According to r2SCAN+rVV10, the reaction Si-H* + SiHCl3 → Si-Cl* + SiH2Cl2 (ligand's swap with surface hydrogen) on Si(100)-(2×1), with one H on each dimer atom (1.18 nm² cell) (remark: its k-points omit Γ, so the gap may be too wide) has a theoretical initial band gap E$_{g}$ of the thin slab with its surface states of 1.69 eV, a theoretical gap between the highest occupied and lowest unoccupied levels of the thin slab at the transition state (surface states included) of 1.55 eV and a theoretical band gap of the thin slab after the reaction step (surface states included, any gas-phase product removed) of 1.67 eV.

According to HSE06-D3(BJ)//r2SCAN+rVV10, the etch step (*O)SiF3 + COF2(g) → *OCOF + SiF4(g) (COF2 breaking the last Si-O back bond; once the site has reacted with 1 HF) on α-quartz SiO2(0001) with 9.7 geminal silanols per nm² (1.44 nm² cell) has a theoretical energy gap E$_{g}$ of the thin slab with its surface states prior to the reaction of 7.45 eV, an energy of the highest occupied state of the initial slab, referenced to vacuum of -9.12 eV, an E$_{LUMO}$ (slab, before reaction, vs. vacuum) of -1.66 eV, a theoretical gap between the highest occupied and lowest unoccupied levels of the thin slab at the TS, including surface states of 7.30 eV, a theoretical thin-slab band gap including surface states after the reaction step and removal of any gaseous product of 7.43 eV and a highest occupied orbital energy ε$_{HOMO}$ of the slab relative to E$_{vac}$ (post-step, any volatile product removed) of -9.10 eV.

At the r2SCAN+rVV10 level, the etch step (*N)3SiF + HCl(g) → (*N)2SiClF + *NH (HCl breaking the Si-N back bond) on a-Si$_{3}$N$_{4}$ slab carrying 4.3 F and 4.3 NH per nm² of surface (at the Si that starts bonded to F at 1.58, N at 1.73, N at 1.77 and N at 1.80 Å, whose 1.77 Å bond breaks, 1.16 nm² cell) (remark: its edge-sharing tetrahedra may be unusually reactive; one patch of a glass that a learned potential made; one site of one small amorphous model; the surface is metastable, as it has a lower form) shows a theoretical electronic gap of the thin slab model with surface-bound products, counting surface states of 4.01 eV.